Computed values

thermal ALD of Al3Ti on Al-terminated Al3Ti(110) from Ti(CH3)2Cp2, then Al(N(CH3)2)3, then H2 (doses: 10 Pa for 2 s then 100 Pa for 10 s then 100 Pa for 10 s, with 5 s purges) was studied in a mean-field microkinetic model on optB88-vdW//rev-vdW-DF2 (worse than guessing on published processes) (remark: this model missed its lab check; the model has no sink for the precursor's carbon, so any that stays limits growth; saturation is unsure, as dense layers rebuild the surface; no growth of Al3Ti, with solid TiC favoured; that may be false, as this functional puts deposition too far uphill), where its net growth per cycle (GPC) of Al at 100 °C equals 0.00 atoms/nm² and its net growth per cycle (GPC) of Ti at 100 °C equals 0.00 atoms/nm².
Within r2SCAN+rVV10 on rev-vdW-DF2 geometries, an ordered monolayer of the silanetriol C8H20O3Si (O-H* + R-Si(OH)3 → O-Si(OH)2R* + H2O, R = octyl) on β-Si₃N₄(0001) with surface densities of 6.0 nm⁻² for OH and 6.0 nm⁻² for NH (remark: this kind of calculation missed its lab check; the silanes aren't cross-linked) is found to have a surface density that minimises the energy per molecule, of the two values 2 and 4 of 2.00 molecules/nm².
Within DFT-HSE06, a Co dopant on a Hf site in baddeleyite-type hafnia (charge +2, spin 3/2, about C1 symmetry, nucleus: O with 3 Hf at 2.13 to 2.20 Å, 2.9 Å from the atom with the most spin) (remark: a lower, rearranged state exists; the ground state is unsure) is found to have a ¹⁷O A-tensor eigenvalue of smallest magnitude of 22.9 MHz, an intermediate-magnitude principal value of the ¹⁷O hyperfine tensor of 23.4 MHz, a ¹⁷O HFC principal value Aii (greatest in magnitude) of -96.3 MHz and a core contribution to the ¹⁷O Fermi contact term of 34.0 MHz.
gaseous BMe2(NMe2) (name: (dimethylamino)dimethylborane) was studied in ωB97M-V without VV10//ωB97X-D3(BJ) (remark: not checked against measurements), where its mean static electronic polarizability ⟨α⟩ equals 11.3 Å^3.
Within r2SCAN+rVV10, anatase TiO2 with 1 Y for Ti and 1 F for O in 8 formula units (lowest arrangement found, stress-free, space group Cm) (remark: not checked against measurements; functionals give different space groups) is found to have a calculated VBM–CBM gap of 2.51 eV.
The reaction [C6H13S]* + MoCl5 → Cl* + [C6H13S]MoCl4 at a full inhibitor layer of hexanethiol (bound by HexSH → C6H13S* + ½ H2; 6.1 per nm²), less one molecule per cell, on bare W(110) surface (1.48 nm² periodic slab model) was studied in optB88-vdW//r2SCAN+rVV10 (remark: not checked against measurements; the reference layer relaxed to a lower form), where its overall reaction energy, separated reactants to separated products equals 1.38 eV.
Within rev-vdW-DF2//r2SCAN+rVV10, the reaction O-H* + MoO2Cl2 → O-MoO2Cl* + HCl at a full inhibitor layer of (3-aminopropyl)triethoxysilane (bound by APTES + H* → SiC7H18NO2* + C2H6O; 1.4 per nm²) on amorphous SiO₂ with 4.1 OH per 100 Å² of surface (1.45 nm² periodic slab model) (remark: not checked against measurements; one patch of a glass that a learned potential made; the separated products may be too high; the slab has a lower form) is found to have an overall reaction energy, separated reactants to separated products of 0.07 eV.
cleavage of hydrogen from surface-bound SiHCH₃, with SiCH₃ and H both staying adsorbed, on TaSi₂(10-12) terminated by silicon was studied in harmonic transition-state theory on rev-vdW-DF2 (remark: this method missed its lab check on barriers; the surface itself rearranges), where its lg(k_fwd/s⁻¹) at 200 °C equals 12.3, its lg(k_fwd/s⁻¹) at 300 °C equals 12.5 and its lg(k_fwd/s⁻¹) at 400 °C equals 12.6.
an individual Kr atom on a suspended, defect-free hexagonal bilayer SiO₂ membrane was studied in rev-vdW-DF2 on r2SCAN+rVV10 geometries (remark: r2SCAN+rVV10 missed its lab check on the few such cases measured), where its physical adsorption energy (negative = energetically favorable) equals -0.122 eV and its energy at the in-pore minimum relative to the free gas equals 0.338 eV.
Within DFT-r2SCAN, an O atom (bonded to 3 Ga at 1.82 to 1.90 Å) in low-density amorphous InGaZnO₄ (5.24 g/cm³) (quenched structure 6, no defects) (remark: such values missed their lab check; a learned potential made the glass) is found to have a ¹⁷O NMR quadrupolar coupling parameter C_Q of 5.43 MHz and a quadrupolar asymmetry parameter ηQ of 0.13.
Within ωB97M-V//ωB97X-D3(BJ), the gas-phase dissociation Zr(OEt)⁻ → Zr⁻ + OEt (remark: not checked against measurements; an atom's spin-orbit lowering may be too small; a structure keeps a stray imaginary mode) is found to have a fragmentation energy at 0 K of 4.76 eV.
Within r2SCAN+rVV10, the band of the antisymmetric C-H stretch of CH3 bonded to Si (6 modes per cell) at the reacting site after the step Si-H* + SiMe3(NMe2) → Si-SiMe3* + HNMe2 on Si(111), with one H on each top Si atom (1.2 nm² cell) (remark: the product may have lower forms) is found to have a mean harmonic wavenumber weighted by IR intensity of 3096 1/cm, an anharmonic vibrational frequency in the Morse approximation of 2967 1/cm and a harmonic vibrational frequency upon H-to-D isotopic substitution of 2289 1/cm.
N on O's site with added H near the interface of amorphous SiO2 on amorphous InGaZnO4 (model 2) (1.5 Å into the amorphous InGaZnO4 from interface 1) was studied in DFT-HSE06 (remark: one site in one model; the passivant doesn't stay bonded at the defect; its depth differs with its charge; this method missed its lab check), where its isotropic 14N hyperfine splitting constant of the atom bearing the most spin density, in the +4 charge state equals 19.6 MHz.
Within ωB97M-V/C-PCM//B3LYP-D4, aqueous H₂O₂ oxidation of the Si-Ge bond in a Si(OSiH₃)₃-GeH₃ cluster representing SiGe with a native oxide layer (3 additional explicit water molecules, 1 M etchant, stepwise oxidation) (remark: this method missed its lab check; the change with temperature is unreliable; ωB97M-V's barriers for Ge and SiGe are far above those from measured etch rates) is found to have a decadic logarithm of the Eyring–Polanyi rate per bond in s⁻¹ at 80 °C with etchant at 1 mol dm⁻³ of -6.0.
Within r2SCAN+rVV10, Pca2₁ ZrO₂ with 3.12% Gd on cation sites and 1.56% F on anion sites (stress-free, single Zr₃₁GdO₆₃F special quasirandom structure, lowest-barrier path found without constraints for polarization reversal in 32 formula units) (remark: not checked against measurements; its saddle is one of uniform reversal) is found to have an energy barrier to polarisation reversal, ΔEb of 39.3 meV per formula unit.
Within rev-vdW-DF2, an ordered monolayer of the phosphonic acid C12H27O3P (R-PO(OH)2 → RPO3* + H2, R = dodecyl) on bare TiN(100) (4.48 molecules per nm², 2 per cell) is found to have a no. of gauche bonds in tails of 0 per cell, a ⟨N_bonds⟩ (molecule–surface) of 2.5 per molecule and a mean bonding distance between oxygen in the molecule and titanium in the surface of 1.91 Å.
A Cl dopant on an O site in rutile germania (P4₂/mnm, #136) (BTE-RTA, T = 300 K, q = +1, n_def = 1e20 cm⁻³, carrier-phonon scattering not included) was studied in r2SCAN + T-matrix and Boltzmann transport (remark: this method missed its lab check on dopants that give free carriers; the defect's scattering is probably a little low; rough, as an atom is too loosely held to be harmonic), where its frequency up to which the spectral thermal conductivity integrates to 50% of κ_lat equals 4.1 THz and its phonon MFP Λ at κ_cum/κL = 50% equals 58 nm.
Al on Ti's site (2.0 Å into the amorphous Al2O3 from the electrode's outer plane; nearest its centre are Al at 0.0 Å, O at 1.8 Å and O at 1.8 Å) in a stack of metal-insulator-metal stack (amorphous Al₂O₃, TiN(001) electrodes, O excess of 5.2 atoms/nm²) was studied in PBEsol on r2SCAN geometries (remark: atoms' shifts narrowly missed their lab check; one small model of the interface; the stack has a lower, rebuilt form; includes a wider rearrangement of the stack; atoms move off their sites), where its defect-induced ΔEB(O 1s) (initial state, one atom 1.8 Å from the defect center, lower of 2 distinct values there) equals -0.30 eV, its defect-induced ΔEB(O 1s) (initial state, one atom 1.8 Å from the defect center, higher of 2 distinct values there) equals 1.56 eV, its defect-induced O 1s BE shift in the initial-state approximation (one atom, 1.9 Å from the defect center) equals 0.21 eV, its defect-induced ΔEB(O 1s) (initial state, one atom 2.0 Å from the defect center, lower of 2 distinct values there) equals 0.07 eV, its defect-induced ΔEB(O 1s) (initial state, one atom 2.0 Å from the defect center, higher of 2 distinct values there) equals 0.26 eV and its defect-induced N 1s BE shift in the initial-state approximation (one atom, 2.0 Å from the defect center) equals -0.30 eV.
An O atom (bonded to 2 In and 1 Ga; 3.72 Å from the defect) at interstitial H (charge +1; as a hydroxyl; nearest metals Ga at 2.4 Å, Zn at 2.5 Å, Zn at 2.6 Å, Zn at 2.8 Å and Ga at 2.9 Å) in non-crystalline In–Ga–Zn oxide with [In]:[Ga]:[Zn] = 1:1:2 was studied in LAK on r2SCAN geometries (remark: such values missed their lab check; a learned potential made the glass; the sign means little, as η is near 1), where its ¹⁷O NMR quadrupolar coupling parameter C_Q equals -3.82 MHz.
Within optB88-vdW//rev-vdW-DF2, the formation of surface-bound cyclopentadienyl and SiH₂ from adsorbed cyclo[CH(SiH₂)CHCHCHCH] on the Ni termination of δ-Ni₂Si(100) (lattice constants b < a < c) (remark: not checked against measurements) is found to have a ΔrE for separately adsorbed species of 0.23 eV.
PH3 adsorbed on a free monolayer of MoS2, with one top S in 16 missing (coverage 0.72 per nm², intact) was studied in r2SCAN+rVV10, where its min. nonbonded d(H···S), H in adsorbate, S in surface equals 3.19 Å and its largest Δr(P–H) upon adsorption equals 0.001 Å.
Within DFT-r2SCAN, SiC (P63mc) (4H polytype, in biaxial tension in (10-10), equal strains in the plane, free along its normal) (remark: past the first instability in r2SCAN) is found to have a normal stress σ along the in-plane [-12-10] direction at the highest point of the stress-strain curve (σ > 0 in tension) of 49.2 GPa, an in-plane normal stress perpendicular to [-12-10] at maximum stress (tension positive) of 45.0 GPa, a min. Si-C distance at max. stress (neighbors defined at zero strain) of 1.88 Å and a length of the longest original Si–C bond at the stress maximum of 2.33 Å.
Within DFT-r2SCAN, an O atom (bonded to 3 Ga; 3.54 Å from the defect) at an O vacancy holding one H (charge +1; as H on metal; the missing O was bonded to 3 Ga; nearest metals Ga at 1.8 Å, Ga at 2.2 Å, Ga at 2.4 Å, Ga at 3.3 Å and Ga at 3.5 Å) in gallium zinc oxide (amorphous, 5 Ga per 1 Zn) (remark: not checked against measurements; a learned potential made the glass; without the cell's charged background, about 0.2 eV higher per unit of positive charge; with the core hole its sign may differ) is found to have an initial-state ΔBE(O 1s) vs. the O mean in the defect-free film of 0.40 eV and an initial-state O 1s core-level binding energy shift relative to the same atom in the defect-free structure of 0.04 eV.
wurtzite AlN with Sc on 33.3% of the cation sites ((0001) film at -3% biaxial strain, one quasi-random Al32Sc16N48 cell) was studied in DFT-r2SCAN (remark: not checked against measurements), where its open-circuit LA velocity along c, vL^D equals 9.55 km/s.